Computed values

With r2SCAN+rVV10//rev-vdW-DF2, we obtain for the ring-opening step cyclo[CCCCH(O)CH]* -> CCHCH(O)CC* on the Ru(10-15) surface (remark: not checked against measurements) a ΔE of reaction with adsorbates at infinite separation of -0.80 eV.